Calculated properties

At the DSH level, MgCdZn<sub>2</sub>S<sub>4</sub> (space group R3m) shows a theoretical direct band gap of 3.607 eV.
According to PBEsol, ZnCdS<sub>2</sub> (space group Pmc2<sub>1</sub>) has a largest normal-mode wavenumber at the simulation cell's Brillouin-zone center of 323.9 cm^-1 and a ΔE<sub>mix</sub> vs. P63mc CdS and P63mc ZnS of 10.10 meV/atom.
At the PBEsol level, Cs<sub>2</sub>Na<sub>3</sub>LiF<sub>6</sub> (space group C2) shows an enthalpy of formation of -2.70 eV per atom.
According to r²SCAN, In<sub>3</sub>AlP<sub>3</sub>Sb (space group Pmm2) has a V/N of 26.5 Å³ per atom.
In experiments on Pb0.8Sn0.2Te (alloy, Fm-3m), the band gap is 0.21 eV (300 K, p-type, near-surface region, from extrapolation of capacitance curve, electrolyte capacitance-voltage). At the HSE06 level, Pb<sub>4</sub>SnTe<sub>5</sub> (space group R-3m) (-3% (0001) biaxial strain, out-of-plane dimension fixed) shows a theoretical direct band gap of 0.777 eV.
According to vdW-DF3-opt2, ScTiO (space group P4/nmm) has an electronic DOS in a window of about ±0.2 eV centered on the Fermi energy of 0.749 states/eV per atom.
According to PBEsol, IrC (space group P63/mmc) (on the lattice of IrB) has an electronic DOS in a window of about ±0.2 eV centered on the Fermi energy of 0.741 states/eV per atom.
At the LDA level, NaRa<sub>2</sub>O<sub>6</sub>Cl (space group Fm-3m) shows a theoretical bandgap of 0.58 eV.
According to r²SCAN, TiZn<sub>2</sub>Si (space group P4/mmm) has a unit cell dimension a of 3.760 Å, a unit cell dimension c of 3.965 Å, a theoretical density of 6.122 g/cm^3 and a mean NN distance of 2.659 Å.
According to MACE-MPA-0 (machine-learned potential), TaNb2Sb3 (space group Imm2) (remark: without LO-TO splitting) has a highest-frequency Γ mode without LO–TO splitting of 210 cm^-1.
According to SevenNet-l3i5 (machine-learned potential), cubic inverse perovskite Ca<sub>3</sub>SiO has a largest normal-mode wavenumber at the simulation cell's Brillouin-zone center of 333.7 cm^-1.
At the AM05 level, Sc<sub>2</sub>Si<sub>3</sub>Ge (space group R-3m) shows a V/N of 16.1 Å³ per atom.
According to r2SCAN+rVV10, Ta<sub>2</sub>Ni<sub>3</sub>Ir (space group R-3m) (with the lattice vectors of Ta<sub>2</sub>CoNi<sub>3</sub>) has a theoretical bandgap of 0.00 eV.
According to LDA, SrCa<sub>2</sub>Al (space group P4/mmm) has a lowest ω<sub>opt</sub>(Γ) (< 0 if imaginary) of 72.95 cm^-1.
At the PBEsol level, Ba<sub>6</sub>Se<sub>3</sub>TeS<sub>2</sub> (space group C2/m) (remark: without LO-TO splitting) shows a highest-frequency Γ mode without LO–TO splitting of 181 cm^-1.
According to r²SCAN, Au<sub>5</sub>Al (space group P-62m) has a V/N of 17.0 Å³ per atom.